Simulation summary

Compound	System	Functional	Remark	DOS spin polarization near E$_{F}$ [%]
L21 Co$_{2}$FeGe	gallium-for-iron substitution, 1 of 8 replaced	r2SCAN	doubtful	51.89